With r2SCAN+U, we obtain for Ni(BF$_{4}$)F in C2/c, monoclinic a frequency of the highest phonon mode of 1169 cm⁻¹, an ω$_{LO}$,max at Γ of 1169 cm⁻¹, a phonon band center of 413 cm⁻¹, a Debye temp. (from avg. phonon frequency) of 793 K, a largest gap in the phonon spectrum of 196 cm⁻¹ and a ZPVE of 76.9 meV atom⁻¹.